Q: What does DFT-r2SCAN give for the (110) surface of Pd<sub>6</sub>ZrSc [Fm-3m]?
A: The specific surface energy is 1.95 J m⁻².

Q: What does DFT-r2SCAN give for the (310) surface plane of cubic Dy₃PbB [Pm-3m]?
A: The specific surface energy is 1.33 J m⁻².

Q: What does DFT-r2SCAN give for BeZnS<sub>2</sub> [I-42d]?
A: The magnetic moment is 0.00 Bohr magnetons per atom.

Task: estimate the DFT-r2SCAN result for Zr<sub>2</sub>YN<sub>3</sub> [P-3m1] (spin-orbit: if heavy).
Answer: phonon-limited resistivity along the most conductive direction at room temperature 17.95 μΩ cm, electrical resistivity anisotropy ratio (max/min) 1.17, phonon contribution to the resistivity at 77 K from Ziman's formula with the r2SCAN functional and any spin-orbit coupling (SOC) correction 1.51 μΩ cm, phonon-limited TCR at room temperature (r2SCAN, including any SOC correction) 0.441 % per K, Drude relaxation time at room temperature (r2SCAN, with any spin-orbit correction) 6.7 fs and plasma energy ħω_p calculated with r2SCAN, including any SOC shift 6.20 eV

Task: estimate the DFT-r2SCAN result for Pd<sub>3</sub>Fe [R-3m].
Answer: volume per atom 14.4 A^3/atom

Task: estimate the DFT-r2SCAN result for the (210) surface of GaLaBaO<sub>4</sub> [P2<sub>1</sub>2<sub>1</sub>2<sub>1</sub>].
Answer: specific surface energy 1.01 J m⁻²

Q: What does DFT-r2SCAN give for rhombohedral Na₂TaWO₆ [R32]?
A: The electrical resistivity of a square nanowire 8 nm wide at room temperature (r2SCAN) is 42.2 μΩ cm.

Task: estimate the HSE06, on the structure from r2SCAN+U, of the electrons alone, at long wavelengths result for Na2CuTiO4 [C2/m].
Answer: refr. index 2.016 and Δn 0.464

Q: What does DFT-HSE06 give for Re<sub>2</sub>WZrN<sub>6</sub> [Amm2]?
A: The calculated smallest valence-to-conduction band separation at the same k-point is 0.44 eV.

Q: What does DFT-r2SCAN give for the (01-12) surface of Al<sub>3</sub>Tc<sub>3</sub>Hf<sub>2</sub>Sc<sub>4</sub> [P-3m1]?
A: The vacuum work function is 3.79 eV.

Q: What does DFT-r2SCAN give for the (20-21) surface of Nb<sub>19</sub>Ge<sub>5</sub> [P-3]?
A: The specific surface energy is 2.30 J m⁻².

Q: What does DFT-r2SCAN give for ordered Hf<sub>0.5</sub>Zr<sub>2.5</sub>N<sub>4</sub> [R-3m]?
A: The calculated smallest valence-to-conduction band separation at the same k-point is 1.19 eV.

Task: estimate the DFT-r2SCAN result for Ga<sub>4</sub>Mn<sub>12</sub>MgNa<sub>3</sub>K<sub>3</sub>As<sub>12</sub>Te<sub>4</sub> [P-3m1].
Answer: volume per atom 24.6 A^3/atom

Q: What does DFT-r2SCAN give for NaYAg3Sc3Se8 [R-3m]?
A: The magnetic moment is 0.00 Bohr magnetons per atom.

Q: What does perturbation theory (r2SCAN) give for HgCdAs2P2 [P41] (temperature: 600, bands: hse06, carriers: electrons, doping: 19)?
A: The clamped-ion permittivity ε<sub>∞</sub> used for AMSET transport calculations is 11.6.

Task: estimate the Meep, on r2SCAN result for AlCo<sub>2</sub>Si<sub>2</sub> [P3m1].
Answer: image contrast of the mask's dense lines 95.1 % and mask-induced best-focus difference between two pitches 5.3 nm

Task: estimate the DFT-r2SCAN result for Ni<sub>3</sub>Zr<sub>5</sub>Hf [Fmmm].
Answer: crystal density 8.23 g cm⁻³, energy relative to competing phases 9 meV atom⁻¹, cohesion energy 5.72 eV atom⁻¹ and DOS(E<sub>F</sub>) 0.87 per eV per atom

Task: estimate the r2SCAN, static, by perturbation theory result for Ga8Te7Se5 [Pm].
Answer: largest static nonlinear optical coefficient d for parallel polarisations 19.99 pm/V and static Kurtz–Perry effective NLO coefficient d<sub>KP</sub> 10.20 pm/V

Q: What does DFT-r2SCAN give for WMgErLiN<sub>4</sub> [Pc]?
A: The bulk modulus is 99 GPa.

Task: estimate the r2SCAN+D4 result for ZrAlTe<sub>3</sub> [R3m].
Answer: formation enthalpy -0.74 eV atom⁻¹

Q: What does DFT-PBEsol give for TiPdSn [P-4m2]?
A: The magnetic moment is 0.00 Bohr magnetons per atom.

Task: estimate the Boltzmann equation in PET-MAD, on a structure that the potential relaxed and DFT didn't result for LuLaB<sub>2</sub>O<sub>6</sub> [P-1] (temperature: 300).
Answer: mean lattice thermal conductivity κ<sub>L</sub> at room temperature (BTE, machine learning potential) 0.91 W m-1 K-1, MLIP-BTE lattice thermal conductivity κ<sub>L</sub> in the best-conducting direction at room temperature 1.03 W m-1 K-1, lattice thermal conductivity along the least conductive direction at room temperature (BTE, machine-learned potential) 0.75 W m-1 K-1, MLIP-based Boltzmann-transport lattice thermal conductivity anisotropy (highest/lowest direction) at room temperature 1.38, directionally averaged lattice thermal conductivity κ<sub>L</sub> of the isotopically pure crystal at room temperature from the phonon BTE with an ML potential 0.92 W m-1 K-1 and phonon ⟨Γ/ω⟩ at room temperature (MLIP, BTE) 6.88 %

Task: estimate the DFT-r2SCAN result for ordered K<sub>0.75</sub>Li<sub>0.25</sub>Si [Pnma].
Answer: crystal density 1.65 g cm⁻³, energy relative to competing phases 17 meV atom⁻¹ and cohesion energy 3.01 eV atom⁻¹

Task: estimate the DFT-r2SCAN result for Sc<sub>5</sub>S<sub>4</sub>Cl<sub>2</sub> [R-3m].
Answer: shear modulus G 22 GPa and elastic modulus (E) 55 GPa